Calculated properties

a 4-atom Nb cluster on bare TiC(100), lowest heaped or upright form by r2SCAN+rVV10 (remark: the heaped form may be barely stable, or a saddle) => d_min(Nb-Nb) in the cluster 2.37 Å, minimum distance to surface C atoms 2.06 Å, net atomic charge summed over the cluster, Bader method 1.82 e, total Hirshfeld spin moment of the cluster 0.9 μB, energy to detach the cluster from the support with its shape held frozen (positive if bound) 8.55 eV
4-atom niobium nucleus on the clean GaAs(110) surface, energetically preferred flat adsorption geometry by r2SCAN+rVV10 (remark: the flat form isn't level) => d_min(Nb-Nb) in the cluster 2.56 Å, minimum distance to surface As atoms 2.62 Å, net atomic charge summed over the cluster, Bader method 2.55 e, total Hirshfeld spin moment of the cluster 0.1 μB, energy to detach the cluster from the support with its shape held frozen (positive if bound) 9.35 eV
a 4-atom Nb cluster on bare ZrN(100), lowest flat-lying form by r2SCAN+rVV10 => d_min(Nb-Nb) in the cluster 2.58 Å, minimum distance to surface N atoms 2.09 Å, net atomic charge summed over the cluster, Bader method 0.06 e, total Hirshfeld spin moment of the cluster 2.4 μB, energy to detach the cluster from the support with its shape held frozen (positive if bound) 11.84 eV
a 6-atom Nb cluster on β-Si3N4(10-10) with 4.5 NH2 and 4.5 NH per nm², lowest heaped or upright form by r2SCAN+rVV10 => d_min(Nb-Nb) in the cluster 2.31 Å, minimum distance to surface H atoms 2.22 Å, net atomic charge summed over the cluster, Bader method 0.38 e, total Hirshfeld spin moment of the cluster 0.1 μB, energy to detach the cluster from the support with its shape held frozen (positive if bound) 4.52 eV